First-principles data

compound; space group; method; net magnetization [Bohr magnetons per atom]
copper vanadium fluoride CuVF7; P-1; r2SCAN+U; 0.00
SrCdHf2O6; Pmn21; DFT (r2SCAN); 0.00
cesium yttrium fluoride CsYF3; Pm-3m; DFT (r2SCAN); 0.17
zirconium ruthenium boride ZrRu3B; Pm-3m; DFT (r2SCAN); 0.00
Cs2CuAuCl6; I4/mmm; hybrid DFT (HSE06); 0.00
La3Y3ScPd3 intermetallic; P63mc; DFT (PBE); 0.07
CsZnSb; P-6m2; r2SCAN+rVV10; 0.00
Ba2 O7 Pd1 Si2; P-421m; DFT (r2SCAN); 0.00